DFT results

Calculations on LaY3 (Cmmm) with r2SCAN yield an ωp of 2.90 eV, a root-mean-square Fermi velocity of 2.92 ×10⁵ m/s, a ρλ of 18.1 ×10⁻¹⁶ Ω m², a minimum plasma energy ħω_p of 2.70 eV, a highest plasma frequency ωp in any direction of 3.25 eV and a product of resistivity and electron mean free path along the most favourable axis of 15.2 ×10⁻¹⁶ Ω m².
Calculations on Tl2AgMnBr6 (C2/m) with r2SCAN+U+rVV10 yield an ωp of 1.62 eV, a root-mean-square Fermi velocity of 4.52 ×10⁵ m/s, a ρλ of 92.8 ×10⁻¹⁶ Ω m², a minimum plasma energy ħω_p of 1.38 eV, a highest plasma frequency ωp in any direction of 1.78 eV and a product of resistivity and electron mean free path along the most favourable axis of 78.9 ×10⁻¹⁶ Ω m².